Simulation summary

formula & space group & system & functional & remark & result \\
\hline
Pca2_1 Hf₀.₅Zr₀.₅O₂ (110) slab in vacuum (8 cation layers) & - & polar axis c, Hf and Zr in alternate planes, with 2 H2O taken up on each face per 37 Å² cell & PBEsol on r²SCAN+rVV10 geometries & the same calculation in r2SCAN+rVV10 missed its lab check & specific surface energy (mean of both faces, relative to the crystal and free H2O at 0 K) 0.1 J m-2; adsorption energy per H₂O relative to the bare film (negative if favorable) -1.742 eV \\
freestanding (211)-oriented antipolar Pbca HfO₂ thin film with a thickness of 5 cation layers & - & indexed on a 10.0 × 5.2 × 5.0 Å cell, with 8 H2O taken up on each face per 89 Å² cell & PBEsol on r²SCAN+rVV10 geometries & the same calculation in r2SCAN+rVV10 missed its lab check & specific surface energy (mean of both faces, relative to the crystal and free H2O at 0 K) -0.4 J m-2; adsorption energy per H₂O relative to the bare film (negative if favorable) -1.173 eV \\
Pca2_1 ZrO₂ (111) slab in vacuum (8 cation layers) & - & polar axis c, with 4 H2O taken up on each face and 1 × (H⁺ taken off on the positive face and H⁺ added on the negative face) per 46 Å² cell & one-shot HSE06 on r²SCAN+rVV10 orbitals and geometries & not checked against measurements & specific surface energy (mean of both faces, relative to the crystal and free H2O at 0 K) -0.2 J m-2; formation energy relative to monoclinic P21/c bulk and gas-phase H₂O at 0 K 30.5 meV per cation; energy of the uncleaved crystal above the bulk monoclinic phase (space group P21/c) 62.4 meV per cation; H₂O adsorption energy per cell relative to the bare film (negative = favorable) -8.562 eV \\
orthorhombic PtSi(111) surface & Pnma & outer planes as cut: Pt/Pt/Si/Pt at depths of 0.0/0.3/1.1/1.4 Å, axes: 5.7 × 3.6 × 6.0 Å & rev-vdW-DF2 & not checked against measurements & specific surface energy (at mid-range chemical potentials) 1.5 J m-2; specific surface energy (Si-poor limit) 1.4 J m-2; specific surface energy (Si-rich limit) 1.6 J m-2 \\
hexagonal Al₅W(10-11) surface & P6₃22 & outer planes as cut: Al/Al/Al/Al at depths of 0.0/0.3/0.6/1.0 Å, number 3 by rising energy of 3 such terminations, which differ deeper down & rev-vdW-DF2 & not checked against measurements & specific surface energy (at mid-range chemical potentials) 1.6 J m-2; specific surface energy (Al-poor limit) 1.6 J m-2; specific surface energy (Al-rich limit) 1.6 J m-2 \\
(100)-oriented freestanding β-Ga₂O₃ (C2/m) film 6 cation layers thick & - & indexed on a 12.2 × 3.0 × 5.8 Å cell, 2×1 cell, with 1 × (O added as a peroxide) on each face per 35 Å² cell & PBEsol on r²SCAN+rVV10 geometries & not checked against measurements & specific surface energy (mean of both faces, relative to the crystal and free O2 at 0 K) 1.0 J m-2; energy relative to the bulk β (C2/m) phase and free O2 at 0 K 192.6 meV per cation; ΔE per O added as peroxide (from bare film + O₂, ΔE < 0 favourable) 1.010 eV; size of the vacuum-level shift from one face to the other 0.00 eV \\
free-standing TiO₂(100) thin film (rutile, P42/mnm, 6 cation layers) & - & 2×2 cell, with 1 NH3 taken up on each face per 54 Å² cell & r²SCAN on r²SCAN+rVV10 geometries & not checked against measurements & specific surface energy (mean of both faces, relative to the crystal and free NH3 at 0 K) 0.5 J m-2; adsorption energy per NH₃ relative to the bare film (negative if favorable) -1.278 eV \\
a free-standing (0001) film of 4 cation layers cut from layered hexagonal (P63/mmc) ZnO & - & indexed on a 3.4 × 3.4 × 4.4 Å cell, bare & HSE06 on r²SCAN+rVV10 geometries & not checked against measurements & specific surface energy (mean of both faces) 0.4 J m-2; E_rel (ref. bulk WZ, P63mc) 250.9 meV per cation; energy of the crystal that it was cut from relative to the bulk wurtzite (P63mc) phase 132.1 meV per cation; size of the vacuum-level shift from one face to the other 0.00 eV \\
monoclinic AlCu(110) surface & C2/m & outer planes as cut: Cu/Cu/Al/Cu at depths of 0.0/0.4/0.6/1.0 Å, axes: 12.1 × 4.1 × 6.9 Å & rev-vdW-DF2 & not checked against measurements & specific surface energy (at mid-range chemical potentials) 1.8 J m-2; specific surface energy (Al-poor limit) 1.8 J m-2; specific surface energy (Al-rich limit) 1.8 J m-2 \\
orthorhombic SiTi(100) surface & Pnma & outer planes as cut: Ti/Ti/Si/Si at depths of 0.0/1.0/1.8/2.4 Å, axes: 6.5 × 3.6 × 5.0 Å & RPBE//rev-vdW-DF2 & not checked against measurements & specific surface energy (at mid-range chemical potentials) 3.1 J m-2 \\
free-standing GeO₂(101) thin film (rutile, P42/mnm, 6 cation layers) & - & 2×1 cell, with 2 H2O taken up on each face per 46 Å² cell & r²SCAN on r²SCAN+rVV10 geometries & the same calculation in r2SCAN+rVV10 missed its lab check & specific surface energy (mean of both faces, relative to the crystal and free H2O at 0 K) 0.6 J m-2; adsorption energy per H₂O relative to the bare film (negative if favorable) -1.765 eV \\
free-standing SnO₂(100) thin film (rutile, P42/mnm, 6 cation layers) & - & in-plane lattice relaxed, with areas as cut, bare & r²SCAN+rVV10 & not checked against measurements & specific surface energy (mean of both faces) 1.6 J m-2; energy difference ΔE relative to the bulk tetragonal rutile (P42/mnm) phase 518.0 meV per cation; size of the vacuum-level shift from one face to the other 0.00 eV \\